Simulation summary

| formula | symmetry | case | lab value | functional | remark | result |
|---|---|---|---|---|---|---|
| BBi | P6_3mc, No. 186 | - | - | r2SCAN+rVV10 | - | magnetic moment 0.00 μB per atom |
| Bi3CoHf3Rh2 | Imm2, No. 44 | - | - | r²SCAN | - | calculated density 12.59 g/cc; energy relative to competing phases 8 meV atom⁻¹; cohesive energy (E_coh) 5.21 eV atom⁻¹ |
| MgTiTeO6 | P312 | - | - | r2SCAN+U | - | average volume per atom 11.2 Å³/atom |
| O2Si | R32, No. 155 | - | - | r²SCAN | the crystal is unstable | energy released on reaction with ice 0.00 eV per molecule |
| GeIn4S8 | F-43m, No. 216 | - | - | r2SCAN+rVV10 | - | magnetic moment 0.00 μB per atom |
| Al2GdLaO6 (01-18) | R32, No. 155 | - | - | r²SCAN | - | specific surface energy 1.63 J m⁻² |
| AlCrN4O2P2 | P2_1/m, No. 11 | temperature: 300, grain: 20 | - | Boltzmann equation in r2SCAN | without scattering by spins | r2SCAN BTE lattice thermal conductivity at 300 K, averaged over x, y and z 62.51 W/m-K; smallest eigenvalue of the κL tensor at 300 K (r2SCAN-BTE) 36.41 W/m-K; lattice thermal conductivity anisotropy ratio κ_max/κ_min at 300 K (BTE, r2SCAN) 2.47; average lattice thermal conductivity at 300 K for a grain size of 20 nm (r2SCAN) 13.0 W/m-K |
| Bi4O12Ra3 | P4/mmm, No. 123 | - | - | r²SCAN | - | magnetic moment 0.00 μB per atom |
| As8Cd4Ge2SiSn | P1, No. 1 | - | - | r2SCAN+rVV10 | - | theoretical band gap 0.34 eV |
| Al4Ga4OsRu3 | C2, No. 5 | - | - | Meep, on r2SCAN with the gap of HSE06 | - | wire-grid polarizer extinction ratio at 365 nm 45.5 dB; optical transmission through the wire-grid polarizer (WGP) at 365 nm 59 % |
| LiGaO2 | Pna21 | - | - | r²SCAN | - | electronic dielectric constant used for the polaron calculation 3.11; ε_static (polaron model input) 6.6 |
| sillimanite (Al2O5Si) | - | - | density 3241 kg/m³ (sillimanite, single crystal) | r²SCAN | - | calculated density 3.24 g/cc; energy relative to competing phases -1 meV atom⁻¹; cohesive energy (E_coh) 6.46 eV atom⁻¹ |
| TiVO3 | R3c | - | - | r2SCAN+U with independent particles and r2SCAN+U's gap, where absorption reaches 1 per μm | by direct transitions alone, 0.33 eV above the indirect gap | optical absorption edge taken at α = 1 μm⁻¹ 1.12 eV |
| Cs4ORb2 | I4/mmm, No. 139 | - | - | r²SCAN | - | bulk elastic modulus 3 GPa |
| BeNbSi | P6_3/mmc, No. 194 | - | - | r²SCAN | - | modulus of elasticity in shear 127 GPa; modulus of elasticity 307 GPa |
| CaMg2Rh | Pnma, No. 62 | - | - | r²SCAN | - | modulus of elasticity in shear 25 GPa; modulus of elasticity 65 GPa |